First-principles data

## near-interface N_O in an a-HfO₂/a-InGa₃Zn₂O₈ stack, interface 1, depth 1.5 Å into a-InGa₃Zn₂O₈, CN(Ga) = 2, CN(Hf) = 1
DFT-HSE06 results
remark: one site in one model; a metastable level; the glass itself may hold the carrier; includes a wider rearrangement of the stack; not converged with the cell's size; an unsure charge correction; this method missed its lab check
thermodynamic transition level ε(+2/+1) relative to the valence band maximum of amorphous InGa₃Zn₂O₈: 2.47 eV
EC − Et (+2/+1, a-InGa₃Zn₂O₈): 0.39 eV
thermodynamic transition level ε(+2/+1) relative to the valence band maximum of amorphous HfO₂: 1.95 eV
EC − Et (+2/+1, a-HfO₂): 3.60 eV

## substitutional nitrogen (N_O) with additional hydrogen near the a-Al₂O₃/a-InGa₃Zn₂O₈ heterointerface, depth in a-InGa₃Zn₂O₈ = 0.2 Å, relative to interface 1
DFT-HSE06 results
remark: one site in one model; a metastable level; the glass itself may hold the carrier; the passivant doesn't stay bonded at the defect; a nearby site is lower; a lower state of another sort isn't counted; includes a wider rearrangement of the stack; an unsure charge correction; its depth differs with its charge; this method missed its lab check
thermodynamic transition level ε(+4/+3) relative to the valence band maximum of amorphous InGa₃Zn₂O₈: 2.02 eV